RPA@r2SCAN run on NbVN2 (Pmm2, No. 25), 1 + 1 superlattice (remark: doubtful: it includes the strain energy of another functional's geometry) finished: formation energy = -1.14 eV/atom
hybrid DFT (HSE06) run on Ag2CdGeTe4 (I-42m, No. 121) finished: calculated band gap = 0.57 eV
PET-MAD-S 1.6 (machine-learned potential) run on YAgAuIn (I-4m2) finished: highest zone-centre vibration of the computed cell = 162.7 cm⁻¹, energy of mixing from YAg2In and YAu2In in the Fm-3m structure = -7.683 meV/atom
DFT (PBEsol) run on Ge3Si11 (R3m, No. 160), +1.6% uniaxial strain along [1-100] (remark: without LO-TO splitting) finished: highest zone-center phonon frequency = 491 cm-1
r2SCAN+D3(BJ)-ATM run on MgAgCl3 (R-3), +1.5% biaxial strain in the (0001) plane (remark: without LO-TO splitting) finished: highest zone-center phonon frequency = 286 cm-1
SevenNet-l3i5 (machine-learned potential) run on LaTaO4 (Cmc21) finished: formation energy = -3.24 eV/atom
r2SCAN+D3(BJ) run on ScSb3Se2Te4 (Pm, No. 6) finished: hole mass (harmonic mean over directions) = 0.236 m_e
hybrid DFT (HSE06) run on LiCd2GaSe4 (I-4, No. 82) finished: calculated band gap = 2.24 eV